TlBeF$_{4}$ [P$\bar{3}$] by r2SCAN meta-GGA → density 5.46 g/cm^3, decomposition energy (negative if stable) 31 meV/atom, E$_{coh}$ per atom 4.30 eV atom⁻¹